gaseous Pt(MeCp)Me, name: methyl(methylcyclopentadienyl)platinum; ωB97M-V//ωB97X-D3(BJ) (remark: a ground state's spin is unsure); Pt 5d contribution to the orbital from which the electron is removed in vertical ionisation 45 %; C 2p contribution to the orbital from which the electron is removed in vertical ionisation 43 %; Pt 6s contribution to the orbital from which the electron is removed in vertical ionisation 10 %; rms radius of the orbital vacated by ionization without geometry relaxation 1.9 Å